We ran r²SCAN+rVV10 on Na2ZrTeSe2 in C2/m and found that its E_hull is 16 meV per atom, its cohesive energy of the solid is 4.08 eV/atom, its mass density is 4.53 g/cm³ and its ΔH_f (incl. SOC) is -1.386 eV/atom.